First-principles data

Calculations on Cr substituting for Mo in ScMoNi6 (space group Pmm2) (1 in 4) with BEEF-vdW yield a N(E) within ~0.4 eV of E_F of 0.907 states/eV per atom, a spin polarisation of the electronic states near the Fermi level of 6.17 %, a total spin magnetic moment of the cell of 2.548 Bohr magnetons and a maximum site-projected spin moment of 2.120 Bohr magnetons. With hybrid DFT (HSE06), we obtain for tetragonal Co4MoNbTi6 (space group I4/mmm) a theoretical band gap E_g of 0.00 eV. With PET-OMat-S (machine-learned potential), we obtain for a (111)-oriented cubic Tl3Ho surface (space group Pm-3m) (10.8 Å slab) a surface energy of 0.52 J m⁻². With r2SCAN-L, we obtain for a B_i (q = 0) center in monoclinic WTaSi4 (space group C2/m) (pure-element reservoirs, 36-atom supercell) (remark: doubtful: it includes the strain energy of another functional's geometry) a defect formation enthalpy ΔH_f of 0.86 eV. Calculations on an ultrathin sheet of monoclinic ordered MoS1.5Te0.5 (space group P2/m) (thickness of 3 layers) with rVV10 (remark: doubtful) yield an ionization potential (IP) of 5.51 eV. With r2SCAN+D3(BJ), we obtain for an ultrathin sheet of orthorhombic In2S3 (space group Cmc21) (1 layer thick) a cleavage energy of 0.31 J m⁻². With DFT-LDA, we obtain for a Bi_Sn center (site 2 of 2) in tetragonal Sn2CdBeAs4 (space group I-4) (1/8 substitution) a theoretical gap between the highest occupied and lowest unoccupied levels of 0.000 eV. Calculations on a (11-20)-oriented trigonal BiSnAu surface (space group P3m1) (4.2 Å slab) with hybrid DFT (HSE06) yield a N(E) within ~0.2 eV of E_F of 0.528 states/eV per atom. Calculations on the (010) surface of Y2LuScO6 (space group P21/c) (5.5 Å film) with DFT (PBEsol) yield an ionization potential (IP) of 5.61 eV. Calculations on Mo substituting for Si in Ti3C2Si (space group P63/mmc) (1 in 8) with SCAN+rVV10 (remark: doubtful: it includes the strain energy of another functional's geometry) yield a substitution energy E_sub of 2.48 eV. Calculations on AgCuHgSiS4 (space group I-4) with EV93 yield an average electron effective mass of 0.21 m₀. With DFT (r2SCAN), we obtain for Mo substituting for Ta in TaP (space group I41md) (1 in 18) a substitution energy E_sub of 0.77 eV. Calculations on a Cu_Ge center (site 3 of 3) in triclinic CaGe2O5 (1/8 substitution) with DFT (PBEsol) yield a total spin magnetic moment of the cell of 3 Bohr magnetons and a maximum site-projected spin moment of 0.935 Bohr magnetons. Calculations on a (110)-oriented tetragonal MoW2Ta3 surface (space group P4/mmm) (4.5 Å slab) with DFT (PBEsol) yield a N(E) within ~0.2 eV of E_F of 1.280 states/eV per atom. Calculations on vanadium at the Nb position in 2H-NbS2 (1/8 substitution) with rVV10 yield a unit-cell parameter a of 3.363 angstrom, a c of 11.99 angstrom, a mean distance between the dopant and its 6 nearest neighbours of 2.442 angstrom and a relative variation of the volume per atom of -0.747 %. Calculations on a Ti_Nb center in rhombohedral Nb3ZrO6 (space group R-3) (1/12 substitution) with DFT (PBEsol) yield a total spin magnetic moment of the cell of 1 Bohr magnetons and a maximum site-projected spin moment of 0.218 Bohr magnetons.